* Al3GaP4 in P-43m, point defect Mo_Ga, alloy with an ordered atomic arrangement: r²SCAN distance between Mo and its nearest neighbor P in the +1 charge state 2.40 Å, off-center displacement of Mo (charge state +1) 0.01 Å, distance between Mo and its nearest neighbor P in the -1 charge state 2.37 Å, off-center displacement of Mo (charge state -1) 0.00 Å